First-principles data

[r2SCAN] U3Ni4P4 (Immm): U 6d electron count per atom (filled states) = 2.9, U 5f electron count per atom (filled states) = 3.0, normalized first moment of the occupied U 5f projected density of states about EF = -0.72 eV, Ni 3d electron count per atom (filled states) = 8.8, normalized first moment of the occupied Ni 3d projected density of states about EF = -2.50 eV, P 3p electron count per atom (filled states) = 3.5
[r2SCAN] Ba2SrIn2O6 (I4/mmm): O 2p electron count per atom (filled states) = 5.2, mean energy of the filled oxygen 2p states measured from the valence band edge = -1.63 eV
[r2SCAN] MgRu4Si3 (P4/mmm): Ru 4d electron count per atom (filled states) = 7.7, normalized first moment of the occupied Ru 4d projected density of states about EF = -2.57 eV, Si 3p electron count per atom (filled states) = 2.7, normalized first moment of the occupied Si 3p projected density of states about EF = -4.58 eV
[r2SCAN+U+rVV10] Rb2CrSnBr6 (I4/mmm): Rb 4p electron count per atom (filled states) = 6.0, normalized first moment of the occupied Rb 4p projected density of states about EF = -11.91 eV, Cr 3d electron count per atom (filled states) = 4.7, normalized first moment of the occupied Cr 3d projected density of states about EF = -2.59 eV, Sn 5s electron count per atom (filled states) = 1.9, normalized first moment of the occupied Sn 5s projected density of states about EF = -6.36 eV
[r2SCAN] ZrVCo (Amm2): Zr 4d electron count per atom (filled states) = 3.2, normalized first moment of the occupied Zr 4d projected density of states about EF = -1.98 eV, V 3d electron count per atom (filled states) = 4.0, normalized first moment of the occupied V 3d projected density of states about EF = -1.56 eV, Co 3d electron count per atom (filled states) = 7.8, normalized first moment of the occupied Co 3d projected density of states about EF = -2.13 eV
[r2SCAN] Hf2BBi (P63/mmc): Bi 6p electron count per atom (filled states) = 3.4, normalized first moment of the occupied Bi 6p projected density of states about EF = -3.35 eV
[r2SCAN+rVV10] Y3SnSe2 (C2/c): Y 4d electron count per atom (filled states) = 2.0, Sn 5s electron count per atom (filled states) = 1.3, normalized first moment of the occupied Sn 5s projected density of states about EF = -7.75 eV, Sn 5p electron count per atom (filled states) = 3.2, normalized first moment of the occupied Sn 5p projected density of states about EF = -2.01 eV, Se 4p electron count per atom (filled states) = 4.6
[r2SCAN+rVV10] K3Cd2Cl7 (I4/mmm): K 3p electron count per atom (filled states) = 6.0, mean energy of the filled potassium 3p states measured from the valence band edge = -11.77 eV, Cd 4d electron count per atom (filled states) = 10, mean energy of the filled cadmium 4d states measured from the valence band edge = -6.65 eV, Cl 3p electron count per atom (filled states) = 5.7, mean energy of the filled chlorine 3p states measured from the valence band edge = -1.27 eV